Ir (iridium) in Fm3̄m, unsupported (100) film with a thickness of 0.77 nm, made, 4 atomic layers, 300 K, current along [011] by PBEsol + non-self-consistent spin-orbit coupling on rescaled r²SCAN geometries (remark: not checked against measurements) -> width-normalised Sharvin conductance G_Sh/W 18.5 G₀/nm, conductance per unit cross-section in the ballistic limit 1.87 ×10¹⁵ S/m², area-normalized ballistic conductance relative to bulk 0.962, conductivity relative to bulk at the same constant relaxation time 0.617
c-elemental silicon, Co at a substitutional site, net spin 1 μB at charge 0 and 2 μB at charge -1 by DD-r²SCAN + one-dimensional multiphonon theory with HSE06 coupling (remark: may be a broken-symmetry spin state; from an extrapolated curve; other routes probably dominate; such values missed their lab check badly, and real capture can be far faster) -> σ_n(T = 300 K) for direct multiphonon capture of an electron at a defect of charge 0 6.1e-21 cm², direct multiphonon hole capture cross-section at room temperature, charge state -1 2.8e-19 cm²
gas-phase reaction AlBr2 → AlBr + Br by a collision-limit estimate on r²SCAN-D4//PBE0-D3(BJ) (remark: not checked against measurements) -> upper bound on log10(k∞/s⁻¹) at 200 °C -13.9, upper bound on log10(k∞/s⁻¹) at 300 °C -8.8, upper bound on log10(k∞/s⁻¹) at 400 °C -5.3
H + CoCl₂ → HCl + CoCl (abstraction, gas phase) by ωB97X-D3(BJ) -> first reactant's reacting Co–Cl bond length 2.09 angstrom, Mayer bond order of the first reactant's reacting cobalt–chlorine bond 1.13, Hirshfeld partial charge on the Co atom of the first reactant 0.44 e
gaseous MoHI3 by PBE0-D3(BJ) -> broken-symmetry (BS) singlet energy referenced to the triplet 35.5 kJ/mol
α-cristobalite SiO₂(101) with a single-silanol density of 4.9 nm⁻², reaction O-SiH2I* + H → O-SiH2* + HI (ligand's removal by a hydrogen atom; following O-H* + SiH2I2 → O-SiH2I* + HI; the grafted Si is bonded to one O of the surface), 1.63 nm² cell by HSE06-D3(BJ)//r²SCAN+rVV10 (remark: not checked against measurements; no saddle was found) -> E_a (from the adsorbed state) 0.43 eV, maximum rise in energy from any state to a later one on the full reaction and desorption profile 0.46 eV
gaseous NiCp2⁻, doublet, rearranged, anion of: bis(cyclopentadienyl)nickel by ωB97X-D3(BJ) -> minimum internuclear distance r_min(Ni–C) 2.060 angstrom
Ru5 cluster adsorbed on clean alpha-Al₂O₃(0001), unreacted with the surface by rev-vdW-DF2 (remark: the same calculation in r2SCAN+rVV10 missed its lab check; the flat form isn't level) -> energy of the heaped or upright form less the flat-lying form -0.32 eV
amorphous Si₃N₄ surface with 4.3 NH₂ nm⁻² and 4.3 NH nm⁻², reaction N-H* + SiH2I2 → N-SiH2I* + HI, 1.16 nm² cell by optB88-vdW//r²SCAN+rVV10 (remark: not checked against measurements; its edge-sharing tetrahedra may be unusually reactive; one patch of a glass that a learned potential made; the slab has a lower form) -> energy of the separated products relative to the separated reactants -0.37 eV
gaseous CH2FCH2, name: 2-fluoroethyl radical by ωB97M-V//ωB97X-D3(BJ) -> E(cation, rearranged minimum) − E(cation, neutral geometry) -1.55 eV, E_anion(relaxed, weakly bound fragments) − E_anion(neutral geometry) -1.68 eV
a-InGaZnO₄ (cooling rate 270 K/ps), O atom (bonded to 1 In and 2 Ga; 2.85 Å from the defect) at interstitial H (charge -1; as a hydroxyl; nearest metals Ga at 2.5 Å, Ga at 2.6 Å, Zn at 2.6 Å, Ga at 2.8 Å and Zn at 2.9 Å) by r2SCAN (remark: such values missed their lab check; a learned potential made the glass; it may ionize in a larger cell; metals trap two of the electrons, and in HSE06 such forms are almost never as stable as charge +1) -> electric quadrupole coupling constant C_Q of the O-17 nucleus 4.61 MHz, asymmetry η_Q of the quadrupole coupling tensor 0.64
Ru(PF₃)_ads on ruthenium (0001) by optB88-vdW//rev-vdW-DF2 (remark: the same calculation in rev-vdW-DF2 missed its lab check; a bond is so stretched that an adsorbate may be little more than its pieces; a ligand is bound by another atom than usual) -> formation energy taking Ru(s), HF(g), PH₃(g) and H₂(g) as the reference states -2.04 eV
anatase TiO2 with 1 Te for Ti in 16 formula units, stress-free, space group P-4m2, the ideal anatase cell's axes a ≤ b by PBEsol (remark: not checked against measurements; functionals give different space groups; includes local shifts around the defects) -> ionic polarization calculated from formal charges 0.0 μC cm⁻²
ferroelectric LiTaO3 in R3c, Mg on Ta's site, with the pure elements as reservoirs by rev-vdW-DF2 with HSE06 band edges (remark: not checked against measurements) -> formation energy ΔE_f with the Fermi level at the center of the bandgap 4.54 eV, thermodynamically stable charge state at E_F = E_VBM + E_g/2 -3 e
interstitial O in amorphous In-Ga-Zn oxide (In:Ga:Zn = 1:4:1), at a site where it rests at charge 0 as a peroxide ion, with O bonded to Ga at 1.85 Å, and O bonded to Ga at 1.87 Å, Ga at 2.26 Å, Fermi level at the conduction band minimum, against ½O2 by HSE06 (relaxed in HSE06) (remark: a learned potential made the glass; not checked against measurements, and a related check on crystals missed; one site in one model; includes a lasting rearrangement of the glass) -> E_form, charge state -2 -1.89 eV
the gas-phase dissociative electron attachment e⁻ + CF3COMe → CF3CO + CH3⁻, parent molecule: 1,1,1-trifluoroacetone by B2GP-PLYP-D3(BJ)//ωB97X-D3(BJ) (remark: not checked against measurements) -> thermochemical threshold at 0 K 3.75 eV
NbAs (niobium monoarsenide) in I4₁md, unsupported (001) film with a thickness of 1.18 nm, made, 8 atomic layers, unlike faces with the top one Nb-terminated, with 8.3 H atoms/nm² adsorbed in an ordered layer on the top face by RPBE on rescaled r²SCAN geometries (remark: functionals differ widely on its moments) -> DOS at E_F per conductor atom 0.639 states/(eV atom)
unsupported 6-cation-layer Hf₀.₅Zr₀.₅O₂ (010) slab cleaved from the monoclinic P21/c phase, Hf and Zr in alternate planes, with 1 HCl taken up on each face per 27 Å² cell by r²SCAN+rVV10 (remark: not checked against measurements; sensitive to the arrangement of H) -> average bond length of 2-fold coordinated Cl at the surface with the higher vacuum level 2.59 angstrom, average Bader charge of Cl bonded to 2 cations at the surface with the higher vacuum level -0.66 e, average bond length of 2-fold coordinated O at the surface with the higher vacuum level 2.01 angstrom, average Bader charge of O bonded to 2 cations at the surface with the higher vacuum level -1.23 e, average bond length of 3-fold coordinated O at the surface with the higher vacuum level 2.12 angstrom, average Bader charge of O bonded to 3 cations at the surface with the higher vacuum level -1.31 e
CoSi₂ (cobalt disilicide) in Fm3̄m, interstitial Sn atom by LAK + defect scattering theory (remark: not checked against measurements; may not be converged with the cell's size) -> dρ_0/dc (c → 0) 8.07 μΩ cm per at.%
cation–anion codoped Pca2₁ ZrO₂ (Ga on 6.25% of cation sites, F on 3.12% of anion sites), stress-free, one quasi-random Zr30Ga2O62F2 cell, single domain, axis 1 the long one and 3 along the polarization as counted from fluorite by HSE06 (remark: not checked against measurements) -> piezoelectric tensor element e33 -1.45 C m⁻², piezoelectric tensor element e31 -2.38 C m⁻², piezoelectric tensor element e32 -1.79 C m⁻², piezoelectric tensor element e15 -0.49 C m⁻², piezoelectric tensor element e24 0.72 C m⁻²
clean TiN(100) slab, N atom (bonded to 2 C and Zr, and to Ti of the surface; one of 3 alike) of intact adsorbed Zr(NMe2)4, coverage 0.86 per nm² by r²SCAN on r²SCAN+rVV10 geometries -> net Bader charge of the nitrogen atom in the ground state -1.30 e, peak-to-peak variation of the initial-state nitrogen 1s shift among like atoms 0.32 eV
D022-TiGa₃ in I4/mmm, r2SCAN structure by HSE06 + Boltzmann transport with a constant mean free path (remark: not checked against measurements) -> Δρ_⊥/ρ_0 (orbital, averaged over three axes, Bλ = 100 T·nm) 0.52 %, Δρ_⊥/ρ_0 (orbital, averaged over three axes, Bλ = 1000 T·nm) 22 %, longitudinal Lorentz-force magnetoresistance Δρ/ρ_0 (three-axis mean, B × mean free path = 100 T nm) 0.20 %, longitudinal Lorentz-force magnetoresistance Δρ/ρ_0 (three-axis mean, B × mean free path = 1000 T nm) 8.7 %
hydrogen interstitial close to the amorphous Al₂O₃/amorphous SiO₂ interface, 2.5 Å into the amorphous Al2O3 from interface 2, bonded to 1 O at charge +1, bonded to 2 Al at charge -1 by HSE06 (remark: one site in one model; a metastable level; this method missed its lab check) -> E_t − E_v (0/-1), a-Al₂O₃ 2.09 eV, separation between the amorphous Al₂O₃ conduction-band edge and the 0/-1 trap level, E_C − E_t 3.35 eV, E_t − E_v (0/-1), a-SiO₂ 2.57 eV, separation between the amorphous SiO₂ conduction-band edge and the 0/-1 trap level, E_C − E_t 4.90 eV
free pair of neutral rubidium and tungsten atoms, lowest electronic state found, spin-unrestricted by scalar-relativistic r²SCAN -> ⟨S^2⟩ at 0.8 Å separation 0.75, ⟨S^2⟩ at 0.9 Å separation 0.75, ⟨S^2⟩ at 1 Å separation 3.76, ⟨S^2⟩ at 1.1 Å separation 0.76, ⟨S^2⟩ at 1.2 Å separation 0.76, ⟨S^2⟩ at 1.3 Å separation 3.76